Simulation summary

PBEsol ΔSCF on r2SCAN geometries gives the O–Sc complex (ON–ScAl) in aluminum nitride (AlN) (charge +1, atom: Sc with 3 N at 2.02 to 2.06 Å and 1 O at 2.10 Å, part of the defect) (remark: such values missed their lab check, which had only other elements) a ΔE_B(Sc 2p) relative to Sc_Al (q = 0) of 1.04 eV.